DFT results

Crystal; Space group; Theory; Result
Cu2CdGeTe2Se2; C2; HSE06+D3; volume 25 Å³ per atom
tetragonal iridium oxide; P4₂/mnm; the Boltzmann equation for a metal (r2SCAN, scaled by Ziman's formula, with PBEsol's spin-orbit correction); phonon-limited resistivity at 77 K by Ziman's formula in r2SCAN, with any correction for spin-orbit coupling 0.74 μΩ cm
Ag2In2SeS3; C2; a fit to the RPA's screening (on r2SCAN's bands); inverse range of the screening 1.22 Å⁻¹
rhombohedral PbGeTe₂; R3m; r2SCAN+rVV10; bulk modulus 35 GPa